Computed values

hexagonal Zn2CuSr2Sb3 (P63/mmc) (under 0.5 GPa pressure) was studied in r2SCAN, where its lattice constant a equals 4.508 Å, its lattice constant c equals 24.19 Å, its density equals 5.733 g/cm³, its mean distance to the nearest neighbour equals 2.834 Å, its shortest distance from Zn to its first shell of neighbours equals 2.703 Å and its longest distance from Zn to its first shell of neighbours equals 2.780 Å.
orthorhombic Zn3Mg3Ni4Sr2 (Cmmm) was studied in r2SCAN, where its lattice constant a equals 5.672 Å, its lattice constant b equals 9.672 Å, its lattice constant c equals 7.940 Å, its density equals 5.178 g/cm³ and its mean distance to the nearest neighbour equals 2.659 Å.
Au5Zn4Ge (P4/mmm) was studied in r2SCAN, where its lattice constant a equals 3.183 Å, its lattice constant c equals 15.95 Å, its density equals 13.56 g/cm³ and its mean distance to the nearest neighbour equals 2.741 Å.
Within HSE06, trigonal Ga3Ca3Si2SbO14 (P321) ((0001) biaxial strain, ε = +1.5%) is found to have a lattice constant a of 8.252 Å, a lattice constant c of 4.944 Å, a density of 4.165 g/cm³, a mean distance to the nearest neighbour of 1.824 Å, a shortest distance from Ga to its first shell of neighbours of 1.834 Å and a longest distance from Ga to its first shell of neighbours of 1.864 Å.
Within r2SCAN, triclinic Mg2Cd8SeSTe8 (P1) (under 1.5 GPa pressure) is found to have a lattice constant a of 7.780 Å, a lattice constant b of 9.012 Å, a lattice constant c of 9.994 Å, a density of 5.399 g/cm³, a mean distance to the nearest neighbour of 2.685 Å and a shortest distance from Se to its first shell of neighbours of 2.536 Å.
AuCu3Sn4 (P-3m1) was studied in r2SCAN, where its lattice constant a equals 4.197 Å, its lattice constant c equals 10.31 Å, its density equals 9.110 g/cm³, its mean distance to the nearest neighbour equals 2.620 Å, its shortest distance from Sn to its first shell of neighbours equals 2.703 Å and its longest distance from Sn to its first shell of neighbours equals 2.835 Å.
Within HSE06, trigonal NiSrSO6 (P312) ((0001) biaxial strain, ε = -0.5%) is found to have a lattice constant a of 4.654 Å, a lattice constant c of 5.396 Å, a density of 4.502 g/cm³, a mean distance to the nearest neighbour of 1.760 Å, a shortest distance from Ni to its first shell of neighbours of 1.841 Å and a longest distance from Ni to its first shell of neighbours of 1.841 Å.
tetragonal SnPt4Sr2GeSi2 (P-4m2) was studied in r2SCAN, where its lattice constant a equals 4.387 Å, its lattice constant c equals 10.27 Å, its density equals 10.11 g/cm³, its mean distance to the nearest neighbour equals 2.653 Å, its shortest distance from Si to its first shell of neighbours equals 2.399 Å and its longest distance from Si to its first shell of neighbours equals 2.492 Å.
Lu2Sn2O7 (Fd-3m) (at 4 GPa) was studied in r2SCAN, where its lattice constant a equals 10.25 Å, its density equals 8.621 g/cm³, its mean distance to the nearest neighbour equals 2.087 Å and its mean distance from the Sn site to its 6 nearest neighbours equals 2.037 Å. Measurements on Lu2Sn2O7 (pyrochlore, Fd-3m) at ambient pressure find a = 10.294 Å.
orthorhombic Sn2CoCu4Ag (Pmm2) ((010) biaxial strain, ε = +2%) was studied in r2SCAN, where its lattice constant a equals 4.396 Å, its lattice constant b equals 5.561 Å, its lattice constant c equals 4.972 Å, its density equals 8.994 g/cm³, its mean distance to the nearest neighbour equals 2.631 Å and its shortest distance from Sn to its first shell of neighbours equals 2.705 Å.
Within PBEsol, cubic Al2Np (Fd-3m) is found to have a lattice constant a of 7.642 Å, a density of 8.662 g/cm³ and a mean distance to the nearest neighbour of 2.857 Å. Experiment gives it a = 7.785 Å (cubic Laves phase) and a density of 8.189 g/cm³ (X-ray density).
tetragonal SnAu2Sb (P4/mmm) (+0.8% uniaxial strain parallel to [110]) was studied in r2SCAN, where its lattice constant a equals 4.042 Å, its lattice constant c equals 5.689 Å, its density equals 11.33 g/cm³, its mean distance to the nearest neighbour equals 2.844 Å, its shortest distance from Sn to its first shell of neighbours equals 2.844 Å and its longest distance from Sn to its first shell of neighbours equals 2.871 Å.
Within r2SCAN, tetragonal Sn4CuPt3Sr2 (P-4m2) is found to have a lattice constant a of 4.642 Å, a lattice constant c of 10.67 Å, a density of 9.378 g/cm³ and a mean distance to the nearest neighbour of 2.834 Å.
monoclinic MgKSbBr2Cl4 (C2) was studied in HSE06, where its lattice constant a equals 6.938 Å, its lattice constant b equals 11.74 Å, its lattice constant c equals 7.081 Å, its density equals 2.809 g/cm³, its mean distance to the nearest neighbour equals 2.645 Å and its β of the conventional cell equals 93.54 °.
HfZr2TiO8 (C222) was studied in PBEsol, where its lattice constant a equals 5.557 Å, its lattice constant b equals 10.39 Å, its lattice constant c equals 5.563 Å, its density equals 5.552 g/cm³, its mean distance to the nearest neighbour equals 2.005 Å and its shortest distance from O to its first shell of neighbours equals 1.959 Å.
Within HSE06+D3, orthorhombic CO (Pnma) (under 1 GPa pressure) is found to have a lattice constant a of 7.342 Å, a lattice constant b of 5.423 Å, a lattice constant c of 3.698 Å, a density of 1.264 g/cm³, a mean distance to the nearest neighbour of 1.131 Å and a shortest distance from O to its first shell of neighbours of 1.131 Å. Measurements on CO (solid) at ambient pressure find a density of 0.929 g/cm³.
rhombohedral CaBaSbBr (R-3m) was studied in r2SCAN, where its lattice constant a equals 5.251 Å, its lattice constant c equals 39.00 Å, its density equals 4.056 g/cm³ and its mean distance to the nearest neighbour equals 3.210 Å.
Within r2SCAN, rhombohedral Be2Hg2MgTe5 (R3m) (under 1 GPa pressure) is found to have a lattice constant a of 4.333 Å, a lattice constant c of 107.9 Å, a density of 6.141 g/cm³, a mean distance to the nearest neighbour of 2.590 Å, a shortest distance from Mg to its first shell of neighbours of 2.717 Å and a longest distance from Mg to its first shell of neighbours of 2.773 Å.
fluorite-type Sn2Pt (Fm-3m) ((111) biaxial strain, ε = -1.5%) was studied in r2SCAN, where its lattice constant a equals 6.463 Å, its density equals 10.65 g/cm³, its mean distance to the nearest neighbour equals 2.785 Å, its shortest distance from Pt to its first shell of neighbours equals 2.785 Å, its longest distance from Pt to its first shell of neighbours equals 2.839 Å and its strain normal to the (111) plane equals 1.997 %. Measurements on unstrained Sn2Pt (fluorite type (C1), Fm-3m) find a = 6.43 Å (298 K).
Within r2SCAN, monoclinic AlGa2Ni6 (C2/m) is found to have a lattice constant a of 4.419 Å, a lattice constant b of 12.56 Å, a lattice constant c of 4.176 Å, a density of 8.369 g/cm³, a mean distance to the nearest neighbour of 2.440 Å and a β of the conventional cell of 117.4 °.
orthorhombic Ni5Si (Cmmm) ((001) biaxial strain, ε = +1.6%) was studied in PBEsol, where its lattice constant a equals 3.558 Å, its lattice constant b equals 10.40 Å, its lattice constant c equals 3.406 Å, its density equals 8.474 g/cm³, its mean distance to the nearest neighbour equals 2.417 Å and its shortest distance from Si to its first shell of neighbours equals 2.418 Å.
monoclinic AuSb3O6 (P2/m) (under 5 GPa pressure) was studied in PBEsol, where its lattice constant a equals 3.851 Å, its lattice constant b equals 5.472 Å, its lattice constant c equals 6.708 Å, its density equals 7.862 g/cm³, its mean distance to the nearest neighbour equals 2.081 Å and its shortest distance from O to its first shell of neighbours equals 1.985 Å.
rhombohedral Co4MoTi3 (R-3m) was studied in r2SCAN, where its lattice constant a equals 4.234 Å, its lattice constant c equals 20.71 Å, its density equals 7.364 g/cm³ and its mean distance to the nearest neighbour equals 2.577 Å.
Ca4Cu8SiGeAs6 (I-42m) was studied in r2SCAN, where its lattice constant a equals 5.776 Å, its lattice constant c equals 20.69 Å, its density equals 5.865 g/cm³ and its mean distance to the nearest neighbour equals 2.558 Å.